Calculations on the breaking of the silicon-silicon bond in Si(SiH3)(OH)F-SiH3 (a molecular model of silicon) by the HF2⁻ ion in water (3 further explicit waters, etchant at 1 mol/L, associative path) with ωB97M-V/SMD//B3LYP-D4 (remark: this method missed its lab check) yield an electronic energy of the reactant complex relative to the separated reactants of -36.4 kJ/mol, an electronic energy of the first transition state relative to the separated reactants (Si-F forms and H transfer) of -42.2 kJ/mol, an electronic energy of the first intermediate relative to the separated reactants (adduct) of -59.3 kJ/mol, an electronic energy of the second transition state relative to the separated reactants (Si-Si breaks) of -10.8 kJ/mol, an electronic energy of the second intermediate relative to the separated reactants (with the bond broken and a new group on the center) of -12.5 kJ/mol and an electronic energy of the third transition state relative to the separated reactants (2 H transfers) of -2.1 kJ/mol. With ωB97M-V/SMD//B3LYP-D4, we obtain for Si-N bond scission by aqueous H3PO4 in Si(NHSiH3)(NH2)2-NH2 (a model cluster for Si3N4) (3 further explicit waters, etchant at 1 mol/L, associative path) (remark: this method missed its lab check) an electronic energy of the reactant complex relative to the separated reactants of -84.9 kJ/mol, an electronic energy of the first transition state relative to the separated reactants (Si-O forms) of -67.9 kJ/mol, an electronic energy of the first intermediate relative to the separated reactants (adduct) of -93.9 kJ/mol, an electronic energy of the second transition state relative to the separated reactants (2 H transfers) of -84.8 kJ/mol, an electronic energy of the second intermediate relative to the separated reactants (adduct) of -152.9 kJ/mol and an electronic energy of the third transition state relative to the separated reactants (H transfer) of -126.0 kJ/mol. With ωB97M-V/SMD//B3LYP-D4, we obtain for zinc–oxygen bond breaking in Zn(OH)(H2O)2–OSn(OH)3 on reaction with H3PO4 in water (cluster model of an oxide of indium, gallium, zinc or tin, for example IGZO or ITO) (3 further explicit waters, etchant at 1 mol/L, a path on which the metal first binds the new group) (remark: this method missed its lab check; includes the metal's uptake of water; the metal may hold too few waters; forms with a further bridge, which can be much lower, were left out) an electronic energy of the reactant complex relative to the separated reactants of -188.3 kJ/mol, an electronic energy of the first transition state relative to the separated reactants (Zn-O forms) of -182.8 kJ/mol, an electronic energy of the intermediate relative to the separated reactants (with the bond whole and a new group other than water on the metal) of -205.0 kJ/mol, an electronic energy of the second transition state relative to the separated reactants (Zn-O breaks) of -188.4 kJ/mol and an electronic energy of the product complex relative to the separated reactants of -188.9 kJ/mol. With ωB97M-V/SMD//B3LYP-D4, we obtain for Ge-Ge cleavage by HF2⁻(aq) in SiGe modeled as the GeH(GeH3)(SiH3)-GeH3 cluster (3 further explicit waters, etchant at 1 mol/L, direct path with no adduct) (remark: this method missed its lab check) an electronic energy of the reactant complex relative to the separated reactants of -25.4 kJ/mol, an electronic energy of the transition state relative to the separated reactants (Ge-F forms, Ge-Ge breaks and H transfer) of 106.8 kJ/mol and an electronic energy of the product complex relative to the separated reactants of -13.5 kJ/mol. With ωB97M-V/SMD//B3LYP-D4, we obtain for the aqueous cleavage of the Sn-O bond of Sn(OH)3-OIn(OH)2(H2O) (a cluster model of an oxide of In, Ga, Zn or Sn, such as IGZO or ITO) by HF with H3O⁺ (3 further explicit waters, etchant at 1 mol/L, its parts already together, a path on which the metal first binds the new group) (remark: this method missed its lab check; includes the metal's uptake of water; the metal may hold too few waters; forms with a further bridge, which can be much lower, were left out) an electronic energy of the reactant complex relative to the separated reactants of -238.8 kJ/mol, an electronic energy of the first transition state relative to the separated reactants (Sn-F forms) of -216.4 kJ/mol, an electronic energy of the intermediate relative to the separated reactants (with the bond whole and a new group other than water on the metal) of -270.0 kJ/mol, an electronic energy of the second transition state relative to the separated reactants (Sn-O breaks) of -213.3 kJ/mol and an electronic energy of the product complex relative to the separated reactants of -232.9 kJ/mol. With ωB97M-V/SMD//B3LYP-D4, we obtain for the aqueous cleavage of the Si-H bond of Si(OSiH3)3-H (a cluster model of silicon's native oxide) by NH3 (3 further explicit waters, etchant at 1 mol/L, associative path) (remark: this method missed its lab check) an electronic energy of the reactant complex relative to the separated reactants of -26.0 kJ/mol, an electronic energy of the first transition state relative to the separated reactants (Si-N forms and Si-O forms) of 19.4 kJ/mol, an electronic energy of the intermediate relative to the separated reactants (adduct) of -21.4 kJ/mol, an electronic energy of the second transition state relative to the separated reactants (Si-H breaks and 3 H transfers) of 51.9 kJ/mol and an electronic energy of the product complex relative to the separated reactants of -98.9 kJ/mol. With ωB97M-V/SMD//B3LYP-D4, we obtain for F⁻-induced Si–N bond scission in Si(NH2)F2-NHSiH3 (a cluster representing silicon nitride) in water (3 further explicit waters, etchant at 1 mol/L, associative path) (remark: this method missed its lab check) an electronic energy of the reactant complex relative to the separated reactants of -37.6 kJ/mol, an electronic energy of the first transition state relative to the separated reactants (Si-O forms) of -23.7 kJ/mol, an electronic energy of the first intermediate relative to the separated reactants (adduct) of -45.1 kJ/mol, an electronic energy of the second transition state relative to the separated reactants (2 H transfers) of -18.8 kJ/mol, an electronic energy of the second intermediate relative to the separated reactants (adduct) of -54.4 kJ/mol and an electronic energy of the third transition state relative to the separated reactants (2 H transfers) of -47.3 kJ/mol. Calculations on hydrolytic Si–N scission mediated by aqueous H3PO4 in a SiH(OH)2-NHSiH3 cluster representing silicon nitride (3 further explicit waters, etchant at 1 mol/L, associative path) with ωB97M-V/SMD//B3LYP-D4 (remark: this method missed its lab check) yield an electronic energy of the reactant complex relative to the separated reactants of -46.5 kJ/mol, an electronic energy of the first transition state relative to the separated reactants (Si-O forms) of -31.8 kJ/mol, an electronic energy of the first intermediate relative to the separated reactants (adduct) of -54.8 kJ/mol, an electronic energy of the second transition state relative to the separated reactants (H transfer) of -54.6 kJ/mol, an electronic energy of the second intermediate relative to the separated reactants (adduct) of -56.3 kJ/mol and an electronic energy of the third transition state relative to the separated reactants (Si-N breaks) of -49.7 kJ/mol. With ωB97M-V/SMD//B3LYP-D4, we obtain for the aqueous-phase reaction of OH⁻ with the hydrogen-terminated Si9 cluster of Si(100) that cleaves the SiH-Si bond under the surface dimer (3 further explicit waters, etchant at 1 mol/L, associative path) (remark: this method missed its lab check) an electronic energy of the reactant complex relative to the separated reactants of -24.1 kJ/mol, an electronic energy of the first transition state relative to the separated reactants (Si-O forms) of -21.2 kJ/mol, an electronic energy of the first intermediate relative to the separated reactants (adduct) of -40.0 kJ/mol, an electronic energy of the second transition state relative to the separated reactants (Si-Si breaks) of -24.4 kJ/mol, an electronic energy of the second intermediate relative to the separated reactants (with the bond broken and a new group on the center) of -37.9 kJ/mol and an electronic energy of the third transition state relative to the separated reactants (H transfer) of -19.2 kJ/mol. With ωB97M-V/SMD//B3LYP-D4, we obtain for the breaking of the Si-Si bond in SiH2-SiH2 by HF2⁻ in water (amorphous silicon modeled as the ring SiH2(SiH2)3) (3 further explicit waters, etchant at 1 mol/L, associative path) (remark: this method missed its lab check) an electronic energy of the reactant complex relative to the separated reactants of -30.6 kJ/mol, an electronic energy of the first transition state relative to the separated reactants (Si-F forms) of -4.1 kJ/mol, an electronic energy of the first intermediate relative to the separated reactants (adduct) of -11.4 kJ/mol, an electronic energy of the second transition state relative to the separated reactants (Si-Si breaks) of -1.5 kJ/mol, an electronic energy of the second intermediate relative to the separated reactants (with the bond broken and a new group on the center) of -16.5 kJ/mol and an electronic energy of the product complex relative to the separated reactants of -173.2 kJ/mol. With ωB97M-V/SMD//B3LYP-D4, we obtain for the aqueous oxidation of the Si-Si bond of SiF-Si under the dimer of a nine-atom cage cut from Si(100) and capped with H (a cluster model of silicon) by HO2⁻ (3 further explicit waters, etchant at 1 mol/L, multistep oxidation) (remark: this method missed its lab check) an electronic energy of the reactant complex relative to the separated reactants of -28.5 kJ/mol, an electronic energy of the first transition state relative to the separated reactants (Si-O forms) of -33.2 kJ/mol, an electronic energy of the intermediate relative to the separated reactants (adduct) of -83.6 kJ/mol, an electronic energy of the second transition state relative to the separated reactants (Si-O forms, Si-Si breaks and O-O breaks) of -59.1 kJ/mol and an electronic energy of the product complex relative to the separated reactants of -589.5 kJ/mol. With ωB97M-V/SMD//B3LYP-D4, we obtain for Si-N bond scission by aqueous HF in SiF3-N(SiH3)2 (a model cluster for Si3N4) (3 further explicit waters, etchant at 1 mol/L, associative path) (remark: this method missed its lab check) an electronic energy of the reactant complex relative to the separated reactants of -20.8 kJ/mol, an electronic energy of the first transition state relative to the separated reactants (Si-F forms and 2 H transfers) of -22.1 kJ/mol, an electronic energy of the first intermediate relative to the separated reactants (adduct) of -67.2 kJ/mol, an electronic energy of the second transition state relative to the separated reactants (H transfer) of -36.3 kJ/mol, an electronic energy of the second intermediate relative to the separated reactants (adduct) of -57.9 kJ/mol and an electronic energy of the third transition state relative to the separated reactants (Si-O forms) of -50.5 kJ/mol.